ErZrCo2 (Fm-3m), biaxial ε_∥ = +3%, (110) plane; GGA-PBEsol (remark: doubtful); N(E) within ~0.2 eV of E_F: 1.933 states/eV per atom; mean Fermi speed: 1.308 10⁵ m/s; spin polarization P close to the Fermi level: -65.36 %; strain energy per atom: 15.21 meV per atom